First-principles data

monolayer SnTe (SnS type), at -2% strain along the zigzag axis with the other axis held, uniform polarization reversal at fixed lattice; HSE06 on r2SCAN+rVV10 geometries (remark: not checked against measurements; rough at this method's coarser settings; not at this method's own saddle); ferroelectric switching barrier 14.38 meV per 4-atom cell
an SnS-type monolayer of GeS, at +4% strain along the armchair axis with the other axis held, uniform polarization reversal at fixed lattice; r2SCAN (remark: not checked against measurements); ferroelectric switching barrier 822.76 meV per 4-atom cell